Computed values

r²SCAN run on ThRu2 [Fd-3m] (remark: the magnetic order is undecided) finished: maximum atomic magnetic moment μ_max = 0.34 μ_B, J_s = 0.03 T, magnitude of the spin polarization at the Fermi level = 13 %, energetic preference for ferromagnetism over the lowest-lying alternative ordering = -2 meV per magnetic atom